* MnCoNi2 (Pmm2, orthorhombic), biaxial ε∥ = -3%, (001) plane: PBEsol (remark: doubtful) elastic strain energy 18.52 meV per atom
* CoNi3Sn4 (R3, rhombohedral): BLYP calculated electronic band gap 0.00 eV
* Rb2PbCdCl6 (P4/mmm, tetragonal), under an applied pressure of 1.5 GPa: PBEsol average volume per atom 30.2 A^3/atom
* Na2NiO2 (Immm, orthorhombic), +3% strain applied along the [100] axis: r2SCAN elastic strain energy 8.128 meV per atom, uniaxial stress (tension positive) 7.095 GPa
* GeO (R-3m, rhombohedral), with the lattice vectors of NiO: PBEsol ⟨dNN⟩ 2.060 Å, mean bond length between the Ge site and its 6 nearest neighbours 2.060 Å
* Sn2SbS2Cl3 (Cmc21, orthorhombic): HSE06@PBE calculated Eg (direct) 1.566 eV
* AgZn2InSe4 (I-42m): SevenNet-0 (machine-learned potential) average volume per atom 26.3 A^3/atom
* WMoO6, free-standing 2D crystal: r2SCAN (remark: doubtful) electron affinity χ 7.13 eV
* Bi2Te3 (R-3m): PBE+D3(BJ) lattice parameter along the a axis 4.378 Å, unit-cell edge length c 30.20 Å, calculated density 7.957 g/cm³, ⟨dNN⟩ 3.100 Å, min. Te–1NN distance 3.066 Å, largest Te–ligand distance in the first coordination shell 3.235 Å; vs observed: a = 4.39, c = 30.6 Å (tellurobismuthite), density 7.65 g/cm³ (tellurobismuthite)
* B3Al2Sb5 (C2): PBE+D3(BJ) conduction-band effective mass 0.31 m0
* TiPtS4 (P2/m, monoclinic), under an applied pressure of 3 GPa: PBE calculated electronic band gap 0.00 eV
* Ag4NCl (P-6m2): rev-vdW-DF2 average volume per atom 16.8 A^3/atom
* VO2 (I4/mmm): PBE density of electronic states g(E) within roughly 0.4 eV on either side of the Fermi level 0.443 states/eV per atom, DOS spin polarization near EF 65.44 %, GH 10.57 GPa, Young's modulus (Voigt–Reuss–Hill average) 30.37 GPa, c11 80.68 GPa, c12 73.65 GPa
* GeTiO3 (Amm2): PBE hole effective mass mh* harmonically averaged over directions 0.776 m0
* Y2ScAlN4 (R-3m): TPSS (remark: doubtful: the gap is so narrow that the bands may be inverted) hole effective mass mh* harmonically averaged over directions 0.406 m0
* HfTi3O8 (C222): PBEsol conduction-band effective mass 0.66 m0
* Y2Sc3N5 (C2/m, monoclinic), +3% strain applied along the [100] axis: PBEsol average volume per atom 12.7 A^3/atom
* MgCdGa4O8 (F-43m, cubic): PBEsol+D3 conduction-band effective mass 0.22 m0
* TiSi3O8 (C2/m, monoclinic): PBE hole effective mass mh* harmonically averaged over directions 1.528 m0
* Si2C (P3m1, trigonal), under an applied pressure of 2 GPa: PBEsol density of electronic states g(E) within roughly 0.4 eV on either side of the Fermi level 0.153 states/eV per atom
* Bi3SbSeTe5 (Cm, monoclinic): PBEsol formation energy from the elements -0.21 eV per atom
* TiCo6Sn3Si3 (P3m1, trigonal): PBE calculated density 7.723 g/cm³, ⟨dNN⟩ 2.466 Å, lattice parameter along the a axis 5.124 Å, unit-cell edge length c 7.962 Å, average Sn-site bond length (first coordination sphere) 2.590 Å
* InGa2Al3N6 (Cm), +2.4% biaxial strain in the (010) plane, other dimensions held: PBE (remark: doubtful) hole effective mass mh* harmonically averaged over directions 0.594 m0
* Zr3Si3N8 (C2, monoclinic): MACE-MPA-0 (machine-learned potential) average volume per atom 12.2 A^3/atom